DFT results

| crystal | case | functional | remark | result |
|---|---|---|---|---|
| gaseous MoO2ClI | name: chloroiododioxomolybdenum | r2SCAN-D4//ωB97X-D3(BJ) | not checked against measurements | vertical ionization potential 10.29 eV; adiabatic electron affinity (AEA) 2.54 eV |
| gaseous Si(NH2)2 | name: diamidosilicon | CCSD(T)//ωB97X-D3(BJ) | not checked against measurements | vertical ionization potential 8.84 eV; ionization energy (adiabatic) 8.28 eV |
| gaseous BH2Me | name: methylborane | ωB97M-V//ωB97X-D3(BJ) | - | vertical ionization potential 11.89 eV; ionization energy (adiabatic) 10.82 eV |
| gaseous Ga(MeCp)Me2 | name: dimethyl(methylcyclopentadienyl)gallium | B2GP-PLYP-D3(BJ)//ωB97X-D3(BJ) | not checked against measurements | vertical ionization potential 8.09 eV; ionization energy (adiabatic) 7.45 eV; adiabatic electron affinity (AEA) 0.11 eV; VDE of the anion 1.12 eV |
| gaseous Sn(hmds)2 | name: bis(bis(trimethylsilyl)amido)tin | ωB97M-V//ωB97X-D3(BJ) | not checked against measurements | vertical ionization potential 7.85 eV; ionization energy (adiabatic) 7.32 eV; EA (vertical) 0.65 eV; adiabatic electron affinity (AEA) 1.19 eV; VDE of the anion 1.49 eV |
| gaseous In(C5Me5)Me | name: methyl(pentamethylcyclopentadienyl)indium | r2SCAN-D4//ωB97X-D3(BJ) | not checked against measurements | vertical ionization potential 5.93 eV; ionization energy (adiabatic) 5.56 eV; EA (vertical) 0.83 eV |
| gaseous InO | name: indium monoxide | r2SCAN-D4//ωB97X-D3(BJ) | not checked against measurements | vertical ionization potential 9.01 eV; adiabatic ionization energy (cation is a weakly bound complex of fragments) 9.13 eV; EA (vertical) 2.03 eV; adiabatic electron affinity (AEA) 2.24 eV; VDE of the anion 2.17 eV |
| gaseous BH(PH3) | name: hydrido(phosphine)boron | ωB97M-V//ωB97X-D3(BJ) | not checked against measurements | vertical ionization potential 7.27 eV; ionization energy (adiabatic) 6.99 eV; EA (vertical) 0.06 eV; adiabatic electron affinity (AEA) 0.40 eV; VDE of the anion 0.64 eV |